Computed values

| crystal | symmetry | case | functional | remark | result |
|---|---|---|---|---|---|
| Ru₂TaGe | I4/mmm | - | PET-OMAD-S (machine-learned potential) | - | C44 94.83 GPa; polycrystalline Poisson's ratio ν (Hill average) 0.339; longitudinal wave speed cL in a polycrystal 5.277 km/s; transverse elastic wave velocity in the polycrystal 2.602 km/s; Debye temperature ΘD from the average sound velocity 357.3 K |
| Al₂Ga₃PAs₄ | Cm | (0 1 0) surface, 6.0 Å film | DFT-HSE06 | - | calculated E_gap 0.94 eV |
| Cr₃V₅ | P4/mmm | (1 1 0) surface, 4.1 Å film | HSE12s | doubtful: it includes the strain energy of another functional's geometry | γ_surf 3.14 J m-2 |
| In₃PtBa | P4/nmm | (1 0 0) surface, 9.6 Å film | DFT-PBEsol | - | γ_surf 0.77 J m-2 |
| Co₂IrW | Cmcm | - | r²SCAN+rVV10 | - | mean density of states in a window of roughly ±0.2 eV centred on EF 0.434 states/eV per atom; spin polarization ratio near the Fermi energy 12.99 %; maximum site-projected spin moment 1.063 μB |
| Au2Cu3In | P-62m | (10-10) surface, 12.7 Å film | DFT-PBEsol | - | work function Φ 4.87 eV |
| A15 Nb3Pt | Pm-3n | Cr substituting for Nb, 1 in 24 | r²SCAN+rVV10 | - | substitutional energy 0.60 eV |
| Cu₆Ag₆RuCo₃ | Pm | - | DFT-HSE06 | doubtful: it includes the strain energy of another functional's geometry | ΔHf 0.20 eV per atom |
| Zr2AuAl2 | C2/m | Ag substituting for Au, 1 in 6 | DFT-r2SCAN | - | lattice constant a 10.32 angstrom; b 4.204 angstrom; cell parameter along the c axis 9.898 angstrom; average distance from the impurity site to the 4 nearest atoms 2.553 angstrom; per-atom volume change ΔV/V0 0.044 % |
| Au₂GdSi₂ | I4/mmm | - | PBEsol+SOC | - | magnetization M 1.37 μ_B/atom |
| Zr8Cu2FeNi | P422 | - | MACE-MPA-0 (machine-learned potential) | - | transverse elastic wave velocity in the polycrystal 1.815 km/s; Debye temperature ΘD from the average sound velocity 229.5 K |
| SrLaPt2P2 | P63/mmc | neutral O interstitial, 36-atom cell | rev-vdW-DF2 | - | mean density of states in a window of roughly ±0.4 eV centred on EF 0.329 states/eV per atom |